Computed values

Crystal	Space group	Method	Result
TlAlCr2O8	C2/m	r²SCAN+rVV10	bulk modulus 40 GPa
RbMnO2	I-42d	r²SCAN+U	net magnetic moment 1.0 μB per atom